Simulation summary

crystal; symmetry; functional; average of the 4 shortest interatomic distances from the N site [Å]
B2NAs; Cm; r²SCAN; 1.732
In3GaN2Sb2; Pm; GGA-PBEsol; 2.075
InGaNAs; Cm; r²SCAN; 2.139
Sr2CuN2O8; C2/m; r²SCAN; 1.389
InGa4N5; Cm; HSE; 1.992
BaSiN2O8; C2/m; HSE; 1.368
Al6AsN5; Cm; r²SCAN; 1.934
Ru2As3N; Pm; r²SCAN; 2.169